formula & space group & case & functional & lattice constant a [Å] & lattice constant b [Å] & lattice constant c [Å] & mean distance from the doped site to its 12 nearest neighbours [Å] & change in volume per atom [%] \\
\hline
Pt5Al3 & Pbam & Pb substituting for Al (next to 4 Al and 8 Pt), 1 in 12 & DFT (PBEsol) & 5.471 & 10.93 & 3.955 & 2.864 & 2.742 \\